Computed values

When one H2O molecule in amorphous SiO2 network (static, min.-energy site, 1 cell, d(center–nearest atom) = 2.94 Å in pristine glass, min. contact d(H···O) = 2.23 Å) is calculated with r2SCAN+rVV10 (remark: a learned potential made the glass), the 7th highest harmonic frequency from the guest-only partial Hessian is 140 cm-1, the 8th highest harmonic frequency from the guest-only partial Hessian is 100 cm-1 and the 9th highest harmonic frequency from the guest-only partial Hessian is 60 cm-1.